Computed values

clean TiC (100) facet, (cyclopentadienyl)tris(dimethylamido)hafnium adsorbed, surface cell area 1.21 nm² by transition-state theory on optB88-vdW//r2SCAN+rVV10 (remark: not checked against measurements) → Arrhenius activation energy of molecular desorption (250 °C) 1.46 eV, log10 of the rate constant of molecular desorption in s⁻¹ (150 °C) 5.6, log10 of the rate constant of molecular desorption in s⁻¹ (250 °C) 9.0, log10 of the rate constant of molecular desorption in s⁻¹ (350 °C) 11.2, log10 of the rate constant of molecular desorption in s⁻¹ (450 °C) 12.8